First-principles data

Task: estimate the PBEsol + transition-state theory with r2SCAN vibrations result for complex of one La atom on an Al site and one Al vacancy in Al₂La (#227) (remark: the same calculation in r2SCAN missed its lab check on diffusion in compounds).
Answer: log10 of the defect diffusion coefficient in cm²/s at 300 °C -17.0

Q: What does r2SCAN + transition-state theory with r2SCAN vibrations give for a single Hf adatom on D022-Al₃Hf(112) with Al termination (surface reconstructed within the as-cleaved cell, lowest-energy structure found) (remark: this method missed its lab check on pure metals' adatoms; its lowest form is Hf on Al's site plus Al adatom; a lower path may exist; no saddle was resolved above the path's highest minimum; the saddle point is unconfirmed; uses lower magnetic states in which it wasn't relaxed)?
A: The log₁₀(D_⊥ / cm² s⁻¹) of the defect at 300 °C, perpendicular to [11-1] is -16.3, the log10(δD_s / cm³ s⁻¹) at 100 °C across [11-1], stoichiometric crystal is -52.9, the log10(δD_s / cm³ s⁻¹) at 300 °C across [11-1], stoichiometric crystal is -37.8 and the log10(δD_s / cm³ s⁻¹) at 400 °C across [11-1], stoichiometric crystal is -33.6.

Q: What does RPBE + transition-state theory with r2SCAN vibrations give for the point defect V_Si in ZrSi (#63) (remark: the same calculation in r2SCAN missed its lab check on diffusion in compounds)?
A: The log₁₀ of the defect's own diffusivity parallel to c (cm²/s, not multiplied by defect concentration) at 300 °C is -9.0.

Q: What does r2SCAN + transition-state theory with r2SCAN vibrations give for the Ni adatom on MnP-structured NiSi(011) with Si termination (unreconstructed, termination with the lowest surface energy) (remark: this method missed its lab check on pure metals' adatoms; uses lower magnetic states in which it wasn't relaxed)?
A: The log10 of the single-defect diffusivity in the [100] direction in cm² s⁻¹ at 300 °C is -10.0, the lg(δD) for surface mass transport parallel to [100], δD in cm³/s, T = 100 °C, stoichiometric crystal is -38.0, the lg(δD) for surface mass transport parallel to [100], δD in cm³/s, T = 300 °C, stoichiometric crystal is -28.1 and the lg(δD) for surface mass transport parallel to [100], δD in cm³/s, T = 400 °C, stoichiometric crystal is -25.3.

Q: What does PBEsol + transition-state theory with r2SCAN vibrations give for the Al adatom on Al/Cu-terminated θ-CuAl2(101) (top atoms shifted to the lowest form found in the cut's own cell) (remark: the same calculation in r2SCAN missed its lab check on pure metals' adatoms; this form of the face wouldn't be stable in equilibrium; the path runs obliquely to this direction)?
A: The log₁₀(D_⊥ / cm² s⁻¹) of the defect at 300 °C, perpendicular to [-1-11] is -6.1, the log10(δD_s / cm³ s⁻¹) at 100 °C across [-1-11], stoichiometric crystal is -24.5, the log10(δD_s / cm³ s⁻¹) at 300 °C across [-1-11], stoichiometric crystal is -18.9 and the log10(δD_s / cm³ s⁻¹) at 400 °C across [-1-11], stoichiometric crystal is -17.3.

Q: What does r2SCAN + transition-state theory with r2SCAN vibrations give for the point defect V_Si in CaSi (#63) (remark: this method missed its lab check on diffusion in compounds; uses lower magnetic states in which it wasn't relaxed)?
A: The log₁₀ of the defect's own diffusivity parallel to c (cm²/s, not multiplied by defect concentration) at 300 °C is -8.7.

Task: estimate the RPBE + transition-state theory with r2SCAN vibrations result for Pt vacancy in Pt2Si (I4/mmm) (remark: the same calculation in r2SCAN missed its lab check on diffusion in compounds).
Answer: log₁₀ of the defect's own diffusivity parallel to c (cm²/s, not multiplied by defect concentration) at 300 °C -14.9

Q: What does r2SCAN + transition-state theory with r2SCAN vibrations give for the Pt adatom on Al/Pt-terminated fluorite PtAl2(110) (unreconstructed surface) (remark: this method missed its lab check on pure metals' adatoms; this ideal face wouldn't be stable in equilibrium)?
A: The log₁₀(D_⊥ / cm² s⁻¹) of the defect at 300 °C, perpendicular to [-110] is -25.0.

Q: What does PBEsol + transition-state theory with r2SCAN vibrations give for complex of one Os atom on an Al site and one Al vacancy in Os₂Al₃ (#139) (remark: the same calculation in r2SCAN missed its lab check on diffusion in compounds; its lowest form is Os vacancy plus 2 × Os on Al's site; uses lower magnetic states in which it wasn't relaxed)?
A: The log10 D_defect (cm²/s) at 300 °C, in-plane (⊥ c) is -16.0.

Q: What does r2SCAN + transition-state theory with r2SCAN vibrations give for the point defect V_Si in YSi (#63) (remark: this method missed its lab check on diffusion in compounds; a lower path may exist; uses lower magnetic states in which it wasn't relaxed)?
A: The lg D of the migrating defect in the [100] direction (a axis), D in cm² s⁻¹, 300 °C is -36.8.

Q: What does r2SCAN + transition-state theory with r2SCAN vibrations give for the Cu surface vacancy on C2/m CuAl(100) with Al/Cu termination (ideal bulk cut, most stable termination, unit cell with β = 125°) (remark: this method missed its lab check on pure metals' adatoms; a lower path may exist; this ideal face wouldn't be stable in equilibrium)?
A: The log₁₀(D_⊥ / cm² s⁻¹) of the defect at 300 °C, perpendicular to [0-10] is -16.7.

Task: estimate the RPBE + transition-state theory with r2SCAN vibrations result for the point defect V_Si in RhSi (#198) (remark: the same calculation in r2SCAN missed its lab check on diffusion in compounds).
Answer: log10 of the defect diffusion coefficient in cm²/s at 300 °C -7.8

Q: What does r2SCAN + transition-state theory with r2SCAN vibrations give for Hf on Si's site paired with one Si vacancy in Hf2Si (I4/mcm) (remark: this method missed its lab check on diffusion in compounds; a lower path may exist)?
A: The log10 D_defect (cm²/s) at 300 °C, in-plane (⊥ c) is -51.5.

Q: What does r2SCAN + transition-state theory with r2SCAN vibrations give for complex of one Pd atom on an Al site and one Al vacancy in PdAl (#198) (remark: this method missed its lab check on diffusion in compounds)?
A: The log10 of the defect diffusion coefficient in cm²/s at 300 °C is -12.3.

Task: estimate the r2SCAN + transition-state theory with r2SCAN vibrations result for the Al adatom on Al-terminated D513 Cu2Al3(0001) (unreconstructed surface) (remark: this method missed its lab check on pure metals' adatoms; another, rearranged cut of this plane is lower; this ideal face wouldn't be stable in equilibrium).
Answer: log10 of the defect diffusion coefficient in cm²/s at 300 °C -9.6

Q: What does RPBE + transition-state theory with r2SCAN vibrations give for the Al adatom on Al/Y-terminated D019 Al3Y(10-10) (unreconstructed, termination with the lowest surface energy) (remark: the same calculation in r2SCAN missed its lab check on pure metals' adatoms)?
A: The log10 of the single-defect diffusivity in the [001] direction in cm² s⁻¹ at 300 °C is -12.5, the lg(δD) for surface mass transport parallel to [001], δD in cm³/s, T = 100 °C, stoichiometric crystal is -28.6, the lg(δD) for surface mass transport parallel to [001], δD in cm³/s, T = 300 °C, stoichiometric crystal is -22.1 and the lg(δD) for surface mass transport parallel to [001], δD in cm³/s, T = 400 °C, stoichiometric crystal is -20.2.